- EtSH adsorbed on amorphous Al2O3 with 7.2 F per nm², molecularly adsorbed at 0.90 per nm²: r2SCAN+rVV10 (remark: one small patch, and a learned potential made the glass; the surface is metastable, as it has a lower form; a bond of the surface opens) closest bonding distance of adsorbate S to surface Al 2.44 Å, largest-magnitude change in S-C bond length on adsorption (signed) 0.010 Å, largest-magnitude change in S-H bond length on adsorption (signed) 0.010 Å